Simulation summary

Q: What does optB88-vdW give for tetragonal Bi$_{2}$In$_{4}$PSb [P$\bar{4}$m2]?
A: The atomic volume is 35.1 A^3/atom.

Q: What does HSE give for cubic LiNaSe [F$\bar{4}$3m]?
A: The atomic volume is 22.3 A^3/atom.